DFT results

- Yb3Co2H12 in P-3m1, No. 164: r2SCAN meta-GGA volume-normalised absorption cross-section of a small spherical particle in water over 400–700 nm 4.6 μm²/μm³, volume-normalised absorption cross-section of a small spherical particle in water over 700–1350 nm 12 μm²/μm³